With DFT (PBEsol), we obtain for Sc4As2PSe (P4/mmm) a mean atomic volume of 19.3 A^3/atom.

Calculations on Zr2TiAu (P4/mmm) with EAM (force field) yield a mean atomic volume of 20.9 A^3/atom.

With r2SCAN meta-GGA, we obtain for RbMgCrF6 (P312) a mean atomic volume of 16.0 A^3/atom.

Calculations on Cs2MoOF5 (I4mm) with HSE06 hybrid DFT yield a mean atomic volume of 22.1 A^3/atom.

With DFT (PBEsol), we obtain for Nb2MoSi (P4_2/mmc) a mean atomic volume of 15.5 A^3/atom.

Calculations on Ti2Pt3Zn2 (R-3m) with DFT (PBEsol) yield a mean atomic volume of 15.8 A^3/atom.

With MACE-MPA-0 (machine-learned potential), we obtain for CaPb2SnTeS3 (Pm) a mean atomic volume of 28.5 A^3/atom.

Calculations on Ag4ZnIn2 (C2/m) with BEEF-vdW yield a mean atomic volume of 20.9 A^3/atom.

Calculations on Ga2BiSb (P-4m2) with PET-MAD-S 1.6 (machine-learned potential) yield a mean atomic volume of 30.5 A^3/atom.

With r2SCAN meta-GGA, we obtain for La2Y2Al3Ga (P-4m2) a mean atomic volume of 25.3 A^3/atom.

With r2SCAN meta-GGA, we obtain for anti-CdI2-type Ti2O a mean atomic volume of 12.2 A^3/atom.

Calculations on Fe7Ni2 (P-3m1) with r2SCAN meta-GGA yield a mean atomic volume of 11.6 A^3/atom.